Simulation summary

* orthorhombic Zn₃S₂Te (Imm2), neutral Zn vacancy defect (next to 3 S and 1 Te), 30-atom cell: DFT (r2SCAN) avg. 1NN radial relaxation around the defect (+ outward, − inward) -0.039 Å, largest displacement magnitude among host-lattice atoms 0.256 Å
* orthorhombic Cd₂ZnSe₃(010) surface (Imm2), 12.6 Å film: HSE12 VBM depth below vacuum 6.36 eV
* triclinic ZnCdMnNbO₆ (P1): r²SCANh maximum local spin moment 3.439 μB, mixing enthalpy with respect to P1 Zn₂MnNbO₆ and P1 Cd₂MnNbO₆ 16.37 meV atom⁻¹
* TiPtS4 (P-3m1), neutral Ti-on-Pt antisite, 36-atom cell: HSE06+D3(BJ) calculated largest spacing between adjacent energy levels near the Fermi level 0.678 eV, calculated HOMO-LUMO gap 0.678 eV